DFT results

Calculations on Hf3GeN (space group Cmcm) with DFT (r2SCAN) yield an interband ε2 (3 eV) of 13 and an interband ε2 (5 eV) of 9.4.
Calculations on UAu2Sn (space group I4/mmm, tetragonal) with DFT (r2SCAN) yield a states at Fermi level with spin-orbit coupling of 0.47 per eV per atom.
With DFT (r2SCAN), we obtain for Ba4NiZn3 (space group Pmm2) a field gradient Vzz (Ni) of 2.73 ×10²¹ V/m², a field gradient's asymmetry (Ni) of 0.79, a quadrupole coupling size (Ni) of 10.7 MHz and a highest NQR line (Ni) of 5.87 MHz.
Calculations on Sc8PdCu2 (space group C2/m, monoclinic) with DFT (r2SCAN) yield a plasma frequency of 1.30 eV, a rms Fermi velocity of 1.52 ×10⁵ m/s, a resistivity times mean free path of 47.1 ×10⁻¹⁶ Ω m², a lowest plasma frequency of 1.11 eV, a highest plasma frequency of 1.49 eV and a resistivity times mean free path along best axis of 34.0 ×10⁻¹⁶ Ω m².
With DFT (r2SCAN), we obtain for HfTiNb (space group C2/m) a nearest neighbours (Nb–Nb) of 2.69 Å, a nearest neighbours (Ti–Ti) of 2.80 Å and a nearest neighbours (Hf–Ti) of 2.98 Å.
With r²SCAN+rVV10, we obtain for Eu3As2S8 (space group R-3c, rhombohedral) a theoretical band gap of 0.3 eV.
With r²SCAN+rVV10, we obtain for Cs2Mn3Te4 (space group Ibam, orthorhombic) an electrons per atom (filled shells, Cs 5p) of 6.0, a band centre from the valence band top (filled shells, Cs 5p) of -8.51 eV, an electrons per atom (filled shells, Mn 3d) of 5.4, a band centre from the valence band top (filled shells, Mn 3d) of -2.71 eV, an electrons per atom (filled shells, Te 5s) of 1.8 and a band centre from the valence band top (filled shells, Te 5s) of -10.46 eV.
With r²SCAN+rVV10, we obtain for Ga2TeSe2 (space group Cc, monoclinic) an energy of formation of -0.6 eV per atom.